DFT results

| Formula | Case | Functional | Remark | ¹¹⁵In quadrupole coupling C_Q (eQV_zz/h) [MHz] |
|---|---|---|---|---|
| amorphous InGaZnO₄ | In atom (bonded to 5 O; 3.49 Å from the defect) at an O vacancy (charge +2; the missing O was bonded to 2 Ga and 1 Zn; nearest metals Zn at 1.6 Å, Ga at 2.3 Å, Ga at 2.3 Å, Ga at 2.6 Å and Ga at 3.2 Å) | LAK on r2SCAN geometries | such values missed their lab check, which had only other elements; a learned potential made the glass | 145 |